Calculated properties

Crystal, Space group, Functional, Volume [Å^3/atom]
Hf3ZrO, #221, MACE-MPA-0 (machine-learned potential), 18.0
HgGaTeI, #156, SCAN+rVV10, 33.0
RhAl6Ge2, #189, r2SCAN, 16.4
CoPt5, #65, PBEsol, 14.4